Computed values

- NaGaAs [C2/m]: LAK computed minimum vertical band gap 0.938 eV